DFT results

ordered Cd0.5Hg0.5S0.25Se0.75 (Amm2, #38)
functional: LAK
remark: doubtful: it includes the strain energy of another functional's geometry
energy of mixing from Cd4SSe3 and Hg4SSe3 in the Amm2 structure: 4.027 meV/atom